Simulation summary

SevenNet-l3i5 (machine-learned potential) run on tetragonal Ca2LuPt7P3 in I-4m2 finished: G_H = 32.04 GPa, Hill-averaged Young's modulus = 89.48 GPa, C11 = 178.3 GPa, C12 = 116.3 GPa, C13 = 126.6 GPa, C33 = 206.4 GPa
HSE03 run on rhombohedral ordered NbGa0.5Al1.5 in R-3m finished: G_H = 92.95 GPa, Hill-averaged Young's modulus = 231.2 GPa, C11 = 268.8 GPa, C12 = 88.96 GPa, C13 = 85.02 GPa, C33 = 298.0 GPa
rVV10 run on trigonal VTe2 in P-3m1 (remark: doubtful: the cell is unstable against strain in DFT) finished: G_H = 9.29 GPa, Hill-averaged Young's modulus = 25.65 GPa, C11 = 53.73 GPa, C12 = 43.24 GPa, C13 = 25.05 GPa, C33 = 40.88 GPa
vdW-DF3-opt1 run on pyrite-type GeO2 finished: G_H = 160.4 GPa, Hill-averaged Young's modulus = 398.9 GPa, C11 = 469.2 GPa, C12 = 154.7 GPa, C44 = 162.5 GPa [measured: GeO2 (amorphous): Young's modulus = 43.1 GPa; GeO2 (amorphous, vitreous): shear modulus = 18.9 GPa (77 K)]
SevenNet-l3i5 (machine-learned potential) run on monoclinic Ca2CuF8 in C2/m finished: G_H = 18.38 GPa, Hill-averaged Young's modulus = 50.27 GPa, Hill-averaged Poisson ratio = 0.367, polycrystalline longitudinal sound velocity = 5.166 km s⁻¹, transverse sound velocity v_t of the polycrystalline aggregate = 2.365 km s⁻¹, θ_D from elastic constants = 332.6 K
PET-OMat-S (machine-learned potential) run on tetragonal ordered In0.8Al0.2P in I-4m2 finished: G_H = 33.99 GPa, Hill-averaged Young's modulus = 86.33 GPa, C11 = 114.6 GPa, C12 = 25.59 GPa, C13 = 47.68 GPa, C33 = 91.97 GPa
MACE-MPA-0 (machine-learned potential) run on tetragonal InSbTe2 in P4/mmm finished: G_H = 14.10 GPa, Hill-averaged Young's modulus = 37.27 GPa, C11 = 52.13 GPa, C12 = 38.50 GPa, C13 = 13.01 GPa, C33 = 79.42 GPa
PBEsol run on Ga2AlP3 in C222 finished: G_H = 50.26 GPa, Hill-averaged Young's modulus = 126.0 GPa, Hill-averaged Poisson ratio = 0.254, empirical Vickers hardness estimate = 7.590 GPa, polycrystalline longitudinal sound velocity = 6.554 km s⁻¹
PBEsol run on Ba2Al2O5 in P4/mmm, at 20 GPa finished: G_H = 107.1 GPa, Hill-averaged Young's modulus = 276.7 GPa, C11 = 325.9 GPa, C12 = 226.2 GPa, C13 = 136.0 GPa
PET-MAD-S 1.6 (machine-learned potential) run on cubic K2PdF6 in Fm-3m finished: G_H = 11.17 GPa, Hill-averaged Young's modulus = 29.08 GPa, C11 = 38.47 GPa, C12 = 17.45 GPa, C44 = 11.63 GPa, Hill-averaged Poisson ratio = 0.302
BEEF-vdW run on triclinic GaS2 in P-1 finished: G_H = 10.46 GPa, Hill-averaged Young's modulus = 25.98 GPa, Hill-averaged Poisson ratio = 0.242
SevenNet-l3i5 (machine-learned potential) run on Ag2AuIn4 in C2/m, on the lattice of Pd2AuIn4 finished: G_H = 7.23 GPa, Hill-averaged Young's modulus = 21.03 GPa, Hill-averaged Poisson ratio = 0.455, polycrystalline longitudinal sound velocity = 3.085 km s⁻¹, transverse sound velocity v_t of the polycrystalline aggregate = 0.886 km s⁻¹, θ_D from elastic constants = 106.6 K
PET-OMAD-S (machine-learned potential) run on triclinic NaCuI6 in P-1 finished: G_H = 5.11 GPa, Hill-averaged Young's modulus = 12.70 GPa, Hill-averaged Poisson ratio = 0.241, polycrystalline longitudinal sound velocity = 1.830 km s⁻¹, transverse sound velocity v_t of the polycrystalline aggregate = 1.068 km s⁻¹, θ_D from elastic constants = 103.8 K
BLYP run on cubic ordered Cd0.25Hg0.75S in P-43m, lattice parameters set to MgHg3S4 values finished: G_H = 14.76 GPa, Hill-averaged Young's modulus = 40.38 GPa, C11 = 61.21 GPa, C12 = 45.64 GPa, C44 = 22.63 GPa, Hill-averaged Poisson ratio = 0.368
PET-OMAD-S (machine-learned potential) run on tetragonal Mg4InSe5 in I4/mmm finished: G_H = 36.00 GPa, Hill-averaged Young's modulus = 89.85 GPa, C11 = 110.3 GPa, C12 = 42.42 GPa, C13 = 29.78 GPa, C33 = 110.5 GPa
MACE-MPA-0 (machine-learned potential) run on rhombohedral IrCo4Al2 in R3m finished: G_H = 82.37 GPa, Hill-averaged Young's modulus = 214.4 GPa, C11 = 302.1 GPa, C12 = 122.7 GPa, C13 = 108.3 GPa, C33 = 335.1 GPa